Computed values

[MACE-MPA-0 (machine-learned potential)] RuCu3Al4 (#123): elastic modulus C44 = 78.49 GPa, ν (Hill average) = 0.310, longitudinal sound speed in the polycrystalline material = 5.965 km s⁻¹, transverse acoustic velocity vT in polycrystalline form = 3.128 km s⁻¹, ΘD (elastic) = 439.7 K
[PET-MAD-S 1.6+D3(BJ) (machine-learned potential)] Fr2SnH6 (#164): elastic modulus C44 = 9.11 GPa, ν (Hill average) = 0.279, longitudinal sound speed in the polycrystalline material = 2.310 km s⁻¹, transverse acoustic velocity vT in polycrystalline form = 1.279 km s⁻¹, ΘD (elastic) = 154.6 K
[PET-OMAD-S+D3(BJ) (machine-learned potential)] RbKHfCl6 (#82): elastic modulus C44 = 8.19 GPa, ν (Hill average) = 0.326, longitudinal sound speed in the polycrystalline material = 2.776 km s⁻¹, transverse acoustic velocity vT in polycrystalline form = 1.410 km s⁻¹, ΘD (elastic) = 158.9 K
[SevenNet-l3i5 (machine-learned potential)] NbCrIr6 (#123): elastic modulus C44 = 171.3 GPa, ν (Hill average) = 0.310, longitudinal sound speed in the polycrystalline material = 5.184 km s⁻¹, transverse acoustic velocity vT in polycrystalline form = 2.722 km s⁻¹, ΘD (elastic) = 371.3 K
[PET-OMAD-S (machine-learned potential)] La2LuScGa4 (P4/mmm): elastic modulus C44 = 42.56 GPa, ν (Hill average) = 0.385, longitudinal sound speed in the polycrystalline material = 3.477 km s⁻¹, transverse acoustic velocity vT in polycrystalline form = 1.505 km s⁻¹, ΘD (elastic) = 180.0 K
[SevenNet-l3i5 (machine-learned potential)] Au2PbSb (#123): elastic modulus C44 = 4.17 GPa, ν (Hill average) = 0.427, longitudinal sound speed in the polycrystalline material = 2.574 km s⁻¹, transverse acoustic velocity vT in polycrystalline form = 0.916 km s⁻¹, ΘD (elastic) = 105.2 K
[PET-OMat-S (machine-learned potential)] CsRbHg2SbP (P-3m1): elastic modulus C44 = 8.80 GPa, ν (Hill average) = 0.251, longitudinal sound speed in the polycrystalline material = 2.621 km s⁻¹, transverse acoustic velocity vT in polycrystalline form = 1.512 km s⁻¹, ΘD (elastic) = 150.2 K
[PBEsol] Mg2Fe3In (R-3m): elastic modulus C44 = 54.94 GPa, ν (Hill average) = 0.284, longitudinal sound speed in the polycrystalline material = 5.224 km s⁻¹, transverse acoustic velocity vT in polycrystalline form = 2.867 km s⁻¹, ΘD (elastic) = 381.2 K